Calculated properties

Au4WO5 in I4 was studied in r2SCAN+U, where its bulk modulus B equals 135 GPa.

The (31-2) surface of LiCa2Y2AsS4 in C2/m was studied in r2SCAN+rVV10, where its surface energy σ equals 0.6 J m⁻².

the LuHf3C4(201) surface in Cmmm was studied in r²SCAN, where its surface energy σ equals 1.8 J m⁻².

Within PBEsol, LiAg3 in Pm-3m (compare: elements) is found to have a V_PBEsol of 15.96 A^3/atom and an E_form at the PBEsol level of -0.136 eV/atom.